DFT results

Crystal  Symmetry  Method  Remark  Energy of mixing from MgAu and MgAg in the Pm-3m structure [meV/atom]
tetragonal Mg2AgAu  No. 123  DFT-r2SCAN  doubtful: the cell and its end members may not have kept one structure  -6.167